Computed values

| Formula | Space group | Case | Functional | Remark | Result |
|---|---|---|---|---|---|
| vacant oxygen site near the boundary between amorphous Al$_2$O$_3$ and the ($\bar{2}$01) face of β-phase Ga$_2$O$_3$ | - | at a depth of 2.6 Å in amorphous Al$_2$O$_3$ from interface 2, 3-fold coordinated by Al | HSE06 hybrid DFT | one site in one model; one charge is only metastable; includes a wider rearrangement of the stack; not converged with the cell's size; a lower structure may be missing; this method missed its lab check; includes rebonding | vertical level above valence band of β-Ga2O3 (charge +1 to +2) 2.07 eV; energy gained by relaxing the defect in charge state +2 from the geometry of charge state +1 2.34 eV; offset ΔQ of the potential energy minima in the configuration coordinate diagram, +2/+1 15.4 amu^½ Å |
| gallium(III) arsenide | F$\bar{4}$3m | Ti replacing Ga at the coherent twin interface with (111) twin plane, ortho-twin, in the +1 charge state | HSE06 on r2SCAN geometries (VASP) | not checked against measurements; uncertain by about 0.005 eV from the potential step across the fault | dopant segregation energy at the site closest to the fault plane, taken from the side of the polar fault with the lower dopant energy, negative values meaning segregation is favored -0.062 eV |
| the aqueous half-reaction [Ir(OH)3(H2O)3]⁺ + e⁻ ⇌ [Ir(OH)3(H2O)3] | - | - | ωB97M-V/SMD//B3LYP-D4 with no outer waters and a literature proton hydration energy | this method missed its lab check; the method's mean absolute error on like measurements is 0.49 V | standard electrode potential relative to the standard hydrogen electrode (SHE) 0.82 V |
| gaseous PbF4 | - | name: lead tetrafluoride | PBE0-D3(BJ)//ωB97X-D3(BJ) | not checked against measurements | ionization energy without geometry relaxation 14.33 eV; adiabatic ionisation energy 13.34 eV; vertical electron affinity 3.28 eV; AEA 4.08 eV; vertical detachment energy of the anion 4.81 eV |
| gas-phase reaction HCOOH → HCO + OH | - | - | RPBE//PBE0-D3(BJ) | not checked against measurements | reaction enthalpy Δ$_r$H at T = 298 K 431.1 kJ/mol |
| AlBrCl$_2$/Al$_3$Ta(110) (Al-terminated) | - | - | detailed balance with unit sticking on rev-vdW-DF2 | this method missed its lab check on binding energies | log10 k$_{des}$ (s⁻¹) at 200 °C -7.2; log10 k$_{des}$ (s⁻¹) at 300 °C -3.0; log10 k$_{des}$ (s⁻¹) at 400 °C -0.1 |
| antipolar orthorhombic (Pbca) HfO2 with Te on 6.25% of the cation sites | - | stress-free, one quasi-random Hf30Te2O64 cell | r2SCAN meta-GGA | not checked against measurements | calculated energy gap (counting any defect levels) 3.78 eV |
| Si(001)-(2×1):H surface, apart from the reacting sites | - | reaction NH3(g) → NH2* + H* (dissociative adsorption; NH2 goes to the Si atom and H to the Ge atom) at the two atoms of one dimer (bare Si and bare Ge), 2.36 nm² simulation cell | rev-vdW-DF2//r2SCAN+rVV10 | not checked against measurements | adsorption energy before reaction (negative if bound) -1.32 eV; energy of the product relative to the separated reactants -1.78 eV |
| gaseous AlCl3(OH2) | - | name: aquatrichloroaluminium | ωB97M-V//ωB97X-D3(BJ) | not checked against measurements | ionization energy without geometry relaxation 11.18 eV; adiabatic ionisation energy 10.39 eV; vertical electron affinity 0.13 eV; adiabatic electron affinity (AEA) with the anion as a loose complex of fragments 0.83 eV; VDE (fragmented anion, loosely held together) 6.49 eV |
| unimolecular decomposition of InF⁻ to In and F⁻ in vacuum | - | - | ωB97M-V//ωB97X-D3(BJ) | not checked against measurements | 0 K dissociation energy 2.20 eV |
| atomic F adsorbed on hydroxylated monoclinic HfO2(-111), with 2.3 terminal OH, 2.3 bridging OH and 2.3 H2O per nm² | - | adsorbate density 0.76 nm^-2 | r2SCAN+rVV10 | - | surface deformation energy 1.75 eV; ΔE$_{int}$ of the deformed adsorbate and slab -4.52 eV; E$_c$^nl contribution to E$_{ads}$ -0.09 eV; ΔZPVE upon adsorption 0.05 eV; highest harmonic vibrational frequency of the adsorbate 471 1/cm |
| amorphous ternary oxide containing indium and zinc in a mole ratio of 1 to 1 | - | O atom (bonded to 1 In and 3 Zn; 3.24 Å from the defect) at interstitial H (charge -1; as a hydroxyl; nearest metals In at 2.7 Å, In at 2.7 Å, In at 2.9 Å, In at 3.1 Å and Zn at 3.1 Å) | LAK on r2SCAN geometries | such values missed their lab check; a learned potential made the glass; it may ionize in a larger cell; metals trap two of the electrons, and in HSE06 such forms are almost never as stable as charge +1; includes a lasting rearrangement of the glass | ¹⁷O quadrupolar coupling constant C_Q 1.58 MHz |